Simulation summary

CCHCHC(C)CHC adsorbed on Rh(211) by rev-vdW-DF2 -> shortest bond from adsorbate C to surface Rh 1.90 Å, longest C-C bond length within the adsorbate 1.45 Å